| Crystal | Case | Method | Remark | Result |
|---|---|---|---|---|
| additional Br atom in a-Ta2N | in one cell, at the most stable site, with nearby atoms Ta 2.64, Ta 2.66, Ta 2.73, Ta 2.77, Ta 2.90, Ta 3.29, Ta 3.29 Å away, without zero-point energy | PBEsol on rescaled r2SCAN geometries | not checked against measurements; a site's energy may be too low, if the glass itself settled; a most stable site has a host atom moved to another place, and a lower one may have been missed; a learned potential made the glass | dissolution energy per atom from gaseous Br2 at the most stable site -0.30 eV |
| additional O atom in a-VN | begun with parallel moments, in one cell, at the most stable site, with nearby atoms V 1.92, V 1.95, V 2.00, V 2.08 Å away, without zero-point energy | DFT (PBEsol) | not checked against measurements; the glass itself settled at a site, which makes this unsure; a learned potential made the glass | solution energy per atom at the energetically most favourable site, relative to spin-triplet O2(g) -2.98 eV |
| additional He atom in a-Ti42Si8N50 | in one cell, at the most stable site, with nearby atoms Ti 2.34, N 2.48, N 2.56, N 2.57, Ti 2.57, N 2.69 Å away, without zero-point energy | RPBE on rescaled r2SCAN geometries | not checked against measurements; a learned potential made the glass | insertion energy at the most favourable site per atom, with respect to He gas 0.61 eV |
| an extra N atom in amorphous W36Si14N50 | mean over cells, without zero-point energy | DFT (r2SCAN) | not checked against measurements; the glass itself settled at a site, which makes this unsure; a learned potential made the glass | dissolution energy per atom from gaseous N2 at the most stable site -1.56 eV |
| an extra C atom in amorphous Ru70Ta30 | in one cell, at the most stable site, with nearby atoms Ru 2.05, Ru 2.11, Ru 2.13, Ru 2.16, Ta 2.35, Ru 2.36, Ta 2.49 Å away, without zero-point energy | PBEsol on rescaled r2SCAN geometries | not checked against measurements; a learned potential made the glass | Es at the most stable site per atom (diamond reference) -0.46 eV |
| additional He atom in a-W2N | in one cell, at the most stable site, with nearby atoms N 2.20, W 2.22, N 2.23, N 2.24, W 2.40, N 2.46, N 2.50, W 2.77 Å away, without zero-point energy | RPBE on rescaled r2SCAN geometries | not checked against measurements; a learned potential made the glass | insertion energy at the most favourable site per atom, with respect to He gas 1.40 eV |
| additional Br atom in a-TiSi | in one cell, at the most stable site, with nearby atoms Ti 2.53, Ti 2.56, Ti 2.56, Ti 2.62, Ti 2.70, Ti 2.71, Ti 3.23 Å away, without zero-point energy | DFT (r2SCAN) | not checked against measurements; a site's energy may be too low, if the glass itself settled; a most stable site has a host atom moved to another place, and a lower one may have been missed; a learned potential made the glass | dissolution energy per atom from gaseous Br2 at the most stable site 0.24 eV |
| additional N atom in a-Ir45Ta55 | averaged over structural models, ZPE neglected | DFT (r2SCAN) | not checked against measurements; a learned potential made the glass | dissolution energy per atom from gaseous N2 at the most stable site -2.61 eV |
| additional O atom in a-W2N | averaged over structural models, ZPE neglected | RPBE on rescaled r2SCAN geometries | not checked against measurements; a site's energy may be too low, if the glass itself settled; a cell of the glass isn't fully settled; a most stable site has a host atom moved to another place, and a lower one may have been missed; the glass itself settled at a site, which makes this unsure; a learned potential made the glass | solution energy per atom at the energetically most favourable site, relative to spin-triplet O2(g) -2.81 eV |
| additional C atom in a-Ta50Si20N30 | one cell, ground-state site, nearest neighbors Ta at 2.11, 2.11, 2.19, 2.25, 2.43 and 2.44 Å, without ZPE correction | PBEsol on rescaled r2SCAN geometries | not checked against measurements; a learned potential made the glass | Es at the most stable site per atom (diamond reference) -0.73 eV |